Computed values

Compound, Case, Theory, Remark, Result
Cu2O(100) slab with 5.6 bridge-bonded OH per nm² (native Cu oxide model), "reaction O-H* + HfCp(NMe2)3 → O-Hf(C5H5)(NMe2)2* + HNMe2 (HfCp(NMe2)3 = (cyclopentadienyl)tris(dimethylamido)hafnium), 1.43 nm² cell", rev-vdW-DF2//r²SCAN+rVV10, not checked against measurements, "reaction energy before product desorption, relative to the separated reactants -1.43 eV; reaction energy between isolated reactants and isolated products -1.33 eV; reaction energy for desorption of the gaseous product 0.11 eV"
reaction Ti(CH3CH(CH3)O)3(NH3)* → Ti(CH3CH(CH3)O)3* + NH3* on N/Ti-terminated TiN(100), -, RPBE//rev-vdW-DF2, this method puts whole depositions too far uphill, "surface reaction energy ΔE, each adsorbate in its own cell -0.58 eV"
clean (0001) surface of ruthenium, "reaction HfCl4 → HfCl3* + Cl* at a full inhibitor layer of ethanol (bound by EtOH → C2H5O* + ½ H2; 5.7 per nm²), 1.57 nm² cell", optB88-vdW//r²SCAN+rVV10, "not checked against measurements; the inhibitors move aside, over an unknown barrier", "reaction energy before product desorption, relative to the separated reactants -1.98 eV"
reaction Ti(CH3)2Cl2* + H* → Ti(CH3)Cl2* + CH4* on Al-terminated γ-TiAl(110), -, optB88-vdW//rev-vdW-DF2, this method puts whole depositions too far uphill, "surface reaction energy ΔE, each adsorbate in its own cell 0.24 eV"
amorphous SiO2 with 4.1 OH per 100 Å² of surface, "reaction [C4H12NSi]* + Ru(chd)(CO)3 → [C4H12NSi]Ru(chd)(CO)2* + CO (Ru(chd)(CO)3 = tricarbonyl(1,3-cyclohexadiene)ruthenium) at a full inhibitor layer of bis(dimethylamino)dimethylsilane (bound by SiMe2(NMe2)2 + H* → SiC4H12N* + C2H7N; 2.1 per nm²), 1.45 nm² cell", optB88-vdW//r²SCAN+rVV10, not checked against measurements; one patch of a glass that a learned potential made; the slab has a lower form, "reaction energy before product desorption, relative to the separated reactants 0.57 eV"
Si(001)-(2×1) with no spectator adsorbates around the reaction site, "reaction Si2H5* → SiH2* + SiH3* (decomposition of an adsorbed fragment; the group's SiH3 moves to a surface Si atom that is three or more bonds from its site, and its Si atom bonds to a surface Si atom that is bonded to its site) at neighbouring atoms of two dimers in one row (Si-Si2H5 and Si-H), 2.36 nm² cell", HSE06-D3(BJ)//r²SCAN+rVV10, not checked against measurements; a bare dimer is flat rather than buckled in some state; its electronic state is in doubt, "ΔE_rxn, product at the best site found -1.02 eV"
the reaction NH* → H* + N* on Mo(321), -, optB88-vdW//rev-vdW-DF2, not checked against measurements, "surface reaction energy ΔE, each adsorbate in its own cell -0.27 eV"
the reaction Rh(cyclo[CH2CH2CHCHCH2CHCHCH])* → Rh* + cyclo[CH2CH2CHCHCH2CHCHCH]* on Rh(211), -, r²SCAN+rVV10//rev-vdW-DF2, this method puts whole depositions too far uphill; the slab's lower magnetic state isn't used, "surface reaction energy ΔE, each adsorbate in its own cell -0.01 eV"
"surface reaction AlH(CH3)2Cl_ads → AlH(CH3)Cl_ads + CH3_ads on Al3Ta(110), Al termination", -, RPBE//rev-vdW-DF2, this method puts whole depositions too far uphill, "surface reaction energy ΔE, each adsorbate in its own cell -0.21 eV"
Me-amd* + CH3CH2OH* → HMe-amd* + CH3CH2O* on the Cu(111) surface, "HMe-amd: N,N'-dimethylacetamidine, Me-amd: N,N'-dimethylacetamidinate", optB88-vdW//rev-vdW-DF2, not checked against measurements, "surface reaction energy ΔE, each adsorbate in its own cell -0.12 eV"
amorphous Al2O3 with 7.2 OH per 100 Å² of surface, "reaction O-H* + MoO2Cl2 → O-MoO2Cl* + HCl at a full inhibitor layer of pyrrole (bound by pyrrole + OH* → C4H4N* + H2O; 2.7 per nm²), less one molecule per cell,, 1.11 nm² cell", optB88-vdW//r²SCAN+rVV10, not checked against measurements; one patch of a glass that a learned potential made; the slab has a lower form, "reaction energy before product desorption, relative to the separated reactants -0.75 eV; reaction energy between isolated reactants and isolated products -0.18 eV"
Co/Si-terminated CoSi(100): SiH3OC(CH3)(CHC(CH3)(O))* -> acac* + SiH3*, acac: acetylacetonate, r²SCAN+rVV10//rev-vdW-DF2, "not checked against measurements; a lower, chelated state may have been missed; the slab's lower magnetic state isn't used", "surface reaction energy ΔE, each adsorbate in its own cell 0.07 eV"
the reaction Mo(NH)Cl4* → Mo(HCl)NCl3* on Mo/N-terminated β-Mo2N(001), -, RPBE//rev-vdW-DF2, this method puts whole depositions too far uphill, "surface reaction energy ΔE, each adsorbate in its own cell 1.41 eV"
reaction Ni(EtCp)2* + H* → Ni(EtCp)* + EtCpH* on Al/Ni-terminated NiAl(110), EtCpH: 1-ethylcyclopentadiene, rev-vdW-DF2, this method puts whole depositions too far uphill, "surface reaction energy ΔE, each adsorbate in its own cell -1.51 eV"
"AlN(0001) with every outermost Al atom capped, 75% by NH2 and 25% by NH3", "reaction NH2* + AcOH → OAc* + NH3 (AcOH = acetic acid), 1.00 nm² cell", HSE06-D3(BJ)//r²SCAN+rVV10, not checked against measurements; the polar slab has an unscreened field, "reaction energy before product desorption, relative to the separated reactants -0.83 eV; reaction energy between isolated reactants and isolated products -0.56 eV; reaction energy for desorption of the gaseous product 0.27 eV"
the reaction CH2C(CH)O* → CH2CO* + CH* on Ir(111), -, RPBE//rev-vdW-DF2, not checked against measurements, "surface reaction energy ΔE, each adsorbate in its own cell -0.53 eV"